Simulation summary

1. CuPd2S4 [Cmmm]: DFT (r2SCAN) absorptive part ε2 of the interband dielectric function averaged from 800 to 2500 nm 17